Calculated properties

Calculations on LiAsCO (#63) with HSE06+D3(BJ) yield a bulk modulus K of 27 GPa.
With SevenNet-0 (machine-learned potential), we obtain for NaAgTe (#216) a bulk modulus K of 31 GPa.